| crystal | symmetry | theory | remark | result |
|---|---|---|---|---|
| monoclinic ordered Ti5Si0.5Ge0.5 | C2/m, No. 12 | AM05 | doubtful: it includes the strain energy of another functional's geometry | energy of formation -0.3 eV/atom |
| monoclinic Ge4Sn3Te7 | Cm, No. 8 | PBEsol | - | lattice constant a 14.82 Å; lattice constant b 8.551 Å; lattice constant c 25.45 Å |